Ir2FeMo (space group #119) was studied in PET-OMat-S (machine-learned potential), where its formation energy from the elements equals -0.2 eV atom⁻¹. SnCu4In (space group #216) was studied in MS1, where its formation energy from the elements equals 0.0 eV atom⁻¹. AlGeS2 (space group #166) was studied in PET-OMAD-S (machine-learned potential), where its formation energy from the elements equals -0.6 eV atom⁻¹. Within hybrid DFT (HSE06), MnSrCs2Br6 (space group #225) is found to have a formation energy from the elements of -1.9 eV atom⁻¹. Within DFT (r2SCAN), HgAu2GeTeSSe2 (space group #1) (remark: doubtful: it relaxed to a cell whose proportions differ from the given one's by over 8%) is found to have a formation energy from the elements of -0.1 eV atom⁻¹. Within DFT (LDA), AlFe2B2 (space group #65) (remark: doubtful: it includes the strain energy of another functional's geometry) is found to have a formation energy from the elements of -0.5 eV atom⁻¹. Sc3VO6 (space group R3) was studied in OFR2 (remark: doubtful: it includes the strain energy of another functional's geometry), where its formation energy from the elements equals -3.3 eV atom⁻¹. ZnRhSr (space group #129) was studied in DFT (r2SCAN), where its formation energy from the elements equals -0.3 eV atom⁻¹. double perovskite Ba2NaO6I was studied in DFT (PBEsol), where its formation energy from the elements equals -1.9 eV atom⁻¹. Within rVV10, ordered BCl1.5I1.5 (space group #174) is found to have a formation energy from the elements of -0.7 eV atom⁻¹. InPO2S2 (space group #1) was studied in DFT (r2SCAN), where its formation energy from the elements equals -1.3 eV atom⁻¹. Within optB86b-vdW, BaCa3ZnAg (space group Imm2) (remark: doubtful: it includes the strain energy of another functional's geometry) is found to have a formation energy from the elements of -0.2 eV atom⁻¹. Within BLYP, Te2SeSO8 (space group #8) (remark: doubtful: it includes the strain energy of another functional's geometry) is found to have a formation energy from the elements of -0.9 eV atom⁻¹. Within revTPSS, WCrN2 (space group #25) (remark: doubtful: it includes the strain energy of another functional's geometry) is found to have a formation energy from the elements of -0.3 eV atom⁻¹. Within DFT (r2SCAN), Be6Te5O (space group #157) is found to have a formation energy from the elements of -0.7 eV atom⁻¹. Mg2TiGeO6 (space group C2/m) was studied in WC, where its formation energy from the elements equals -2.5 eV atom⁻¹. AlGa3NSb3 (space group #25) was studied in rev-vdW-DF2, where its formation energy from the elements equals 0.1 eV atom⁻¹. ZnIn2S2TeSe (space group P1) was studied in optB86b-vdW (remark: doubtful: it includes the strain energy of another functional's geometry), where its formation energy from the elements equals -0.6 eV atom⁻¹. AlBP2 (space group Pmn21) was studied in hybrid DFT (HSE06), where its formation energy from the elements equals -0.4 eV atom⁻¹. Within hybrid DFT (HSE06), ZrV2N (space group P4/nmm) (remark: doubtful: it includes the strain energy of another functional's geometry) is found to have a formation energy from the elements of -1.0 eV atom⁻¹. Within hybrid DFT (HSE06), SnVHf (space group #139) is found to have a formation energy from the elements of -0.3 eV atom⁻¹. Within SCAN, MoNbTa2P4 (space group #25) (remark: doubtful: it includes the strain energy of another functional's geometry) is found to have a formation energy from the elements of -0.9 eV atom⁻¹. CaAgAsO4 (space group #82) was studied in hybrid DFT (HSE06), where its formation energy from the elements equals -1.7 eV atom⁻¹. Within hybrid DFT (HSE06), Al5Ga2As5P2 (space group #160) (remark: doubtful: it includes the strain energy of another functional's geometry) is found to have a formation energy from the elements of -0.6 eV atom⁻¹.